DFT results

reaction Ta(N(CH3)2)3(NH)* → Ta(N(CH3)2)3* + NH* on N-terminated ε-TaN(10-11) | r2SCAN+rVV10//rev-vdW-DF2 (remark: this method puts whole depositions too far uphill) | reaction energy (each species adsorbed separately) 0.15 eV